| Formula | Symmetry | Case | Functional | Remark | Result |
|---|---|---|---|---|---|
| CdGaAsS | R3m | Gd_Cd, growth conditions giving the lowest defect formation energy | r2SCAN with HSE06 band edges | further charges may be stable | formation energy in the +1 charge state with the Fermi level at the valence band maximum 0.69 eV; formation energy in the 0 charge state with the Fermi level at the valence band maximum 2.07 eV |
| MgCN₂ | R-3m | evaluated at temperature T = 600 K | r2SCAN meta-GGA | - | phonon thermal conductivity 13 W/m·K; lattice thermal conductivity κ_pure of isotopically pure material 13 W/m·K; phonon thermal conductivity κph in grains of size 100 nm 11 W/m·K; lattice thermal diffusivity 4.1 mm²/s; mode-heat-capacity-weighted average anharmonic linewidth as a percentage of frequency 4.7 |
| Cs₂Cu₂NpSe₄ | C2/m | - | r2SCAN+rVV10 | - | number of electrons in occupied 5p states per Cs atom 6.0; band center ε_5p − E_VBM of occupied Cs states -9.26 eV; number of electrons in occupied 3d states per Cu atom 9.7; band center ε_3d − E_VBM of occupied Cu states -2.04 eV; number of electrons in occupied 6d states per Np atom 2.3; number of electrons in occupied 5f states per Np atom 4.0 |
| Dy₅Au₂Bi | I4/mcm | - | r2SCAN meta-GGA | - | EFG Vzz (Au) -17.4 ×10²¹ V/m²; asymmetry parameter of the electric field gradient at Au 0.65; Au NQCC (absolute value) 230 MHz; highest NQR transition frequency for Au 123 MHz |
| Cs₃RbAu₂Bi₂ | Pm | - | r2SCAN+rVV10 | - | EFG Vzz (Au) -46.1 ×10²¹ V/m²; asymmetry parameter of the electric field gradient at Au 0.18 |
| Cd₂Si₂As₃P | C2 | - | r2SCAN meta-GGA | - | rms displacement u_rms of As along [100] at T = 298 K 0.098 angstrom; √⟨u_b²⟩ of As at 298 K 0.090 angstrom; rms vibrational amplitude of arsenic in the c direction at 298 K 0.090 angstrom; rms displacement u_rms of P along [100] at T = 298 K 0.085 angstrom; √⟨u_b²⟩ of P at 298 K 0.089 angstrom; rms vibrational amplitude of phosphorus in the c direction at 298 K 0.090 angstrom |
| Sr3Ti2VO8 | P-3m1 | - | r2SCAN + SOC | - | orbital contribution to the V magnetic moment with spins oriented along [0.50 1 0.01] -0.025 μB |
| MnAsF₂ | P2₁/m | - | r2SCAN+U+rVV10 | - | b-axis electron effective mass 0.17 m_e |
| Rh₈Ir | I4/mmm | - | r2SCAN meta-GGA | - | EFG Vzz (Ir) 0.50 ×10²¹ V/m²; asymmetry parameter of the electric field gradient at Ir 0.00; Ir NQCC (absolute value) 9.89 MHz; highest NQR transition frequency for Ir 4.95 MHz |
| Zn2NF | Pna21 | - | r2SCAN meta-GGA | - | one-dimensional rms displacement of Zn atoms at 298 K 0.118 angstrom; one-dimensional rms displacement of N atoms at 298 K 0.104 angstrom; one-dimensional rms displacement of F atoms at 298 K 0.156 angstrom |
| AuAsO₂ | C2 | 197Au Mössbauer spectroscopy | r2SCAN+rVV10 | - | electric quadrupole splitting at the gold nucleus -4.42 mm/s; EFG Vzz (Au) -41.3 ×10²¹ V/m²; asymmetry parameter of the electric field gradient at Au 0.23 |
| WFeB₄ | P-6m2 | - | r2SCAN + SOC | - | Fe orbital moment for magnetization along the c axis -0.017 μB; iron orbital moment m_orb for S ∥ a 0.036 μB |
| Mg5IrAg4 | P4/mmm | - | r2SCAN meta-GGA | - | EFG Vzz (Ir) 8.76 ×10²¹ V/m²; asymmetry parameter of the electric field gradient at Ir 0.00; Ir NQCC (absolute value) 173 MHz; highest NQR transition frequency for Ir 86.4 MHz |
| Ti₂SnO₆ | P-31m | V_Ti | r2SCAN with HSE06 band edges | - | N_unpaired (q = +2) 2 |
| Sc₈IrAg₂ | C2/m | 193Ir Mössbauer spectroscopy | r2SCAN meta-GGA | - | electric quadrupole splitting at the iridium nucleus -2.57 mm/s; EFG Vzz (Ir) -16.7 ×10²¹ V/m²; asymmetry parameter of the electric field gradient at Ir 0.05 |
| Ca₄TaN₄ | P-1 | - | r2SCAN meta-GGA | - | magnetization M 0.00 μ_B/atom |
| Ni₃Rh | C2/m | - | r2SCAN + SOC | - | MAE density 0.60 MJ/m³; magnetocrystalline energy 0.043 meV per magnetic atom; μ₀H_a 1.9 T; magnetic hardness parameter 1.07; upper bound on (BH)_max 130 kJ/m³ |
| orthorhombic BaPbO₃ | - | n-type conduction | HSE06 + SOC | - | thermopower S with 1e+18 carriers/cm³ at 900 K -111 μV K⁻¹ |
| KPbCo2Cl8 | R-3 | - | r2SCAN meta-GGA | - | Curie point 48 K; magnetic transition temperature (MFA) 61 K; paramagnetic Curie temperature θp 61 K; energy width of the spin-wave spectrum 15 meV; spin-wave stiffness constant D 56 meV Å²; exchange stiffness constant Aex 0.50 pJ/m |
| Ba₅P₃ | P6₃/mcm | - | r2SCAN+rVV10 | - | conduction-band effective mass 0.67 m_e |
| Sc₅Ni₂Au | I4/mcm | 197Au Mössbauer spectroscopy | r2SCAN meta-GGA | - | electric quadrupole splitting at the gold nucleus 0.70 mm/s; EFG Vzz (Au) 6.58 ×10²¹ V/m²; asymmetry parameter of the electric field gradient at Au 0.00 |
| Ba2PtAl | R3m | - | r2SCAN+rVV10 | - | volume 37.3 Å³ per atom |
| Y₂ScN₃ | P-3m1 | Sc_Y, growth conditions giving the lowest defect formation energy | r2SCAN with HSE06 band edges | - | formation energy in the 0 charge state with the Fermi level at the valence band maximum 0.23 eV |
| NiIrF₆ | P-31c | 193Ir Mössbauer spectroscopy | r2SCAN meta-GGA | - | electric quadrupole splitting at the iridium nucleus 6.54 mm/s; EFG Vzz (Ir) 42.4 ×10²¹ V/m²; asymmetry parameter of the electric field gradient at Ir 0.00 |
| AgCu₂MnSe₄ | I-42m | - | r2SCAN meta-GGA | - | rms vibrational amplitude of silver in the c direction at 298 K 0.171 angstrom; rms displacement of Ag perpendicular to c at 298 K 0.191 angstrom; rms vibrational amplitude of copper in the c direction at 298 K 0.180 angstrom; rms displacement of Cu perpendicular to c at 298 K 0.147 angstrom; rms vibrational amplitude of manganese in the c direction at 298 K 0.129 angstrom; rms displacement of Mn perpendicular to c at 298 K 0.143 angstrom |
| Ca₃La | R-3m | - | r2SCAN meta-GGA | - | mean Ca Bader volume 34.0 Å³; mean La Bader volume 62.4 Å³ |
| HfMnAs₂ | P-6m2 | - | r2SCAN + SOC | - | Hf orbital moment for magnetization along the c axis -0.009 μB; Mn orbital moment for magnetization along the c axis 0.023 μB; hafnium orbital moment m_orb for S ∥ a -0.012 μB; manganese orbital moment m_orb for S ∥ a 0.030 μB |
| PaHg | P-6m2 | - | r2SCAN meta-GGA | - | EFG Vzz (Hg) -35.9 ×10²¹ V/m²; asymmetry parameter of the electric field gradient at Hg 0.00; Hg NQCC (absolute value) 335 MHz; highest NQR transition frequency for Hg 168 MHz |
| ML Bi₂Te₃ in contact with Pt(110) | - | - | r2SCAN+rVV10 with HSE06 band edges | the sheet didn't stay whole; this method failed a lab check: a barrier's change between two contacts, against spectra | Ec − EF at the interface -0.575 eV; EF − Ev at the interface 1.013 eV |
| Tl₂Au₂P₂Se₆ | C2/m | 197Au Mössbauer spectroscopy | r2SCAN+rVV10 | - | electric quadrupole splitting at the gold nucleus -4.76 mm/s; EFG Vzz (Au) -44.7 ×10²¹ V/m²; asymmetry parameter of the electric field gradient at Au 0.19 |
| Ba₆Pt₂AuN | R3 | - | r2SCAN meta-GGA | - | density of states at the Fermi energy 0.42 per eV per atom; bare Sommerfeld coefficient 10.0 mJ/(mol K²) |
| ordered Hg₀.₅Zn₀.₅S | Cm | - | r2SCAN meta-GGA | - | hole-polaron mass m_pol 0.60 m_e |